First-principles data

DFT (r2SCAN) predicts that La4Bi2O9 [P1] has a D_calc of 6.22 g cm⁻³, a decomposition energy (negative if stable) of 96 meV/atom and a cohesion energy of 5.88 eV atom⁻¹.

the study of a defect (r2SCAN, along one configuration coordinate) gives palladium replacing silicon in Mg2Si2As3P [C2] a full width at half-maximum (FWHM) of the defect-related PL band at 300 K of 0.22 eV and a total Huang-Rhys (HR) factor of the defect centre of 5.2.

Measurements on Lu2CdSe4 (Fd-3m) find a density of 6.7 g/cm³ (spinel). DFT (r2SCAN) gives spinel Lu2CdSe4 a D_calc of 6.70 g cm⁻³, a decomposition energy (negative if stable) of -6 meV/atom and a cohesion energy of 4.56 eV atom⁻¹.

HSE06 with spin-orbit coupling where it matters, averaged at 300 K, over all directions gives MgHgCd2Se4 [I-42m] an avg. m_h* at the HSE06 level of 0.80 m₀.

DFT (r2SCAN) gives UZr4N5 [I4/m] (remark: the magnetic order is undecided) a magnetization M of 0.0 μ_B/atom.

In experiments on Mn3GaN (cubic, Pm-3m), the ordered moment is 2.34 μB (for Mn, 4.2 K). revTPSS gives Mn3GaN [R-3m] a maximum local magnetic moment of 1.53 Bohr magnetons, a magnetization of 0.00 T, an absolute spin polarisation at the Fermi level of 0.00 % and an energetic preference for ferromagnetism over the lowest-lying alternative ordering of -43 meV per magnetic atom.

r2SCAN+rVV10 gives double perovskite Cs2NaYCl6 a magnetization M of 0.0 μ_B/atom.

DFT (r2SCAN) predicts that a Fe5Ni2(110) slab [I4/mmm] has a surface energy per unit area of 2.4 J/m^2.

r2SCAN+U gives Mn16O31N [Fmm2] a D_calc of 5.19 g cm⁻³ and a decomposition energy (negative if stable) of 58 meV/atom.

DFT (r2SCAN) predicts that LaMnGe2 [Cmcm] has a D_calc of 6.62 g cm⁻³, a decomposition energy (negative if stable) of 15 meV/atom, a cohesion energy of 4.41 eV atom⁻¹ and a total DOS at the Fermi energy of 0.37 per eV per atom.

hybrid DFT (HSE06) predicts that Ba5SrMo4O18 [C2] has a computed minimum direct energy gap of 4.40 eV, a bandgap calculated with spin–orbit coupling (SOC) of 4.37 eV, a D_calc of 5.86 g cm⁻³ and a decomposition energy (negative if stable) of 44 meV/atom.

r2SCAN+rVV10 predicts that CuNiS2 [Cmc21] has a formation energy from the elements of -0.4 eV atom⁻¹.

r2SCAN+U predicts that a Ni7SnTa16O48(110) slab [P-1] has a surface energy per unit area of 1.3 J/m^2.

r2SCAN+U gives MgMn2SnO6 [R3] a V/N of 11 Å³ per atom.

DFT (r2SCAN) predicts that Na2NiH4 [I4/mmm] has a computed minimum direct energy gap of 1.40 eV.

DFT (r2SCAN) gives beta-InSe [P63/mmc] a modulus of rigidity (G) of 11 GPa and an E-modulus of 29 GPa.

the study of a defect (r2SCAN, along one configuration coordinate) gives vanadium replacing zirconium in monoclinic ZrO2 a full width at half-maximum (FWHM) of the defect-related PL band at 300 K of 0.61 eV and a total Huang-Rhys (HR) factor of the defect centre of 12.6.

HSE06 with spin-orbit coupling where it matters, at 300 K predicts that Cd4Te3S [P-43m] has a HSE06 hole DOS mass of 0.91 m₀.

DFT (r2SCAN) predicts that a dilute Zn solute in Co11ZnGa24 [I4/mmm] (remark: with the Zn on Ga) has an impurity solution enthalpy of -0.18 eV, a dopant solution enthalpy ΔH_sol at the solid solubility limit of -0.09 eV, a change in supercell volume induced by a single dopant atom of -0.3 Å^3 and a solute-vacancy binding energy of -0.09 eV.

DFT (r2SCAN) predicts that Hg-1223 (Ba2Ca2Cu3HgO8) has an elongation of the equilibrium crystal habit of 1.02, a flatness of the equilibrium crystal habit of 1, a mean surface energy of the equilibrium morphology of 0.943 J/m^2, a formation energy of a 5 nm nanoparticle of -1.807 eV atom⁻¹ and a sphericity Ψ of the equilibrium particle shape of 0.96.

As measured, Al2O3 (amorphous) has an electron affinity of 3 eV. r2SCAN+rVV10 predicts that an alpha-Al2O3(0001) slab [R-3c] (atoms: as cut) has a semilocal ionization energy of 4.04 eV and an E_vac − E_CBM (semilocal DFT) of -3.11 eV.

the study of doping limits (r2SCAN, against HSE06's band edges) gives Ca5Ge2N6 [C2/c] an E_CBM − E_pin for n-type doping of 0.49 eV.

DFT (r2SCAN) gives In2AlP3 [I-4m2] a V/N of 24 Å³ per atom.

Measurements on SiTe (amorphous) find an optical gap of 1.24 eV (mobility edge to mobility edge transition, pump-probe reflectivity). hybrid DFT (HSE06) gives SiTe [Cmc21] a computed minimum direct energy gap of 1.07 eV and a bandgap calculated with spin–orbit coupling (SOC) of 0.92 eV.

evGW0 from r2SCAN gives Sn3GeO8 [Immm] an evGW0 direct band gap of 3.56 eV.

r2SCAN+rVV10 predicts that Hf2Te [P4/nmm] has a mean surface energy of the equilibrium morphology of 0.56 J/m^2, a dominant facet family's share of the equilibrium crystal shape (ECS) area of 70 %, a flatness of the equilibrium crystal habit of 5.432, an elongation of the equilibrium crystal habit of 1, a sphericity Ψ of the equilibrium particle shape of 0.61 and a formation energy of a 5 nm nanoparticle of -0.406 eV atom⁻¹.

DFT (r2SCAN) gives a CaGaSn(10-13) slab [P63/mmc] (remark: perhaps lowered by a distortion) a surface energy per unit area of 0.8 J/m^2.

hybrid DFT (HSE06) gives MgCdZn2S4 [I-42m] a computed minimum direct energy gap of 3.22 eV and a bandgap calculated with spin–orbit coupling (SOC) of 3.19 eV.

derived from HSE06, and from the study of doping limits (r2SCAN, against HSE06's band edges) gives CuIn2PS2 [I-4m2] an energy difference between the n-type and p-type doping limits of 0.95 eV.

HSE06, as a correction to r2SCAN+rVV10 gives a CuCdVO4(010) slab [Cmcm] a HSE06 ionization potential of 6.38 eV and a hybrid-functional (HSE06) electron affinity at the most stable facet of 4.07 eV.

the study of a defect (r2SCAN+rVV10, against HSE06's band edges) predicts that platinum replacing indium in ZnIn4P4S [R3m] has a defect formation energy for a midgap Fermi level, minimized over the allowed atomic chemical potentials of 2.57 eV.

DFT (r2SCAN) gives Cr2VO6 [P42/mnm] a contribution of {001} to the surface area of the equilibrium crystal shape (ECS) of 1 %.